Simulation summary

r2SCAN run on Pd15Fe4V [P4/mmm, tetragonal] finished: DOS at the Fermi level = 0.52 per eV per atom
r2SCAN run on Ir3Rh3Mo2 [Pm, monoclinic] finished: DOS at the Fermi level = 0.68 per eV per atom
r2SCAN run on Rh6CrMg5 [Immm, orthorhombic] finished: DOS at the Fermi level = 0.48 per eV per atom
r2SCAN run on Cs3Cu8Se6 [C2/m] finished: DOS at the Fermi level = 0.32 per eV per atom
r2SCAN run on MnNi2Cu [I-4m2] finished: DOS at the Fermi level = 0.83 per eV per atom
r2SCAN run on Nb5Mo3 [P4/mmm] finished: DOS at the Fermi level = 0.70 per eV per atom
r2SCAN run on Cu2Ti3O [P4_132, cubic] finished: DOS at the Fermi level = 0.67 per eV per atom
r2SCAN run on InMoNb2 [P4/mmm, tetragonal] finished: DOS at the Fermi level = 0.68 per eV per atom
r2SCAN run on Ga2MoNb2 [P4/mbm, tetragonal] finished: DOS at the Fermi level = 0.32 per eV per atom
r2SCAN run on Ca3Sn2N2 [I4/mmm] finished: DOS at the Fermi level = 0.28 per eV per atom
r2SCAN run on Al3Cu2IrSc3 [P-62m, hexagonal] finished: DOS at the Fermi level = 0.77 per eV per atom
r2SCAN run on Au5Ag4 [I4/mmm, tetragonal] finished: DOS at the Fermi level = 0.28 per eV per atom